* ordered PdGe<sub>0.25</sub>Si<sub>0.75</sub> in No. 6: optB86b-vdW density of states within about 0.2 eV of the Fermi energy 0.296 states/eV per atom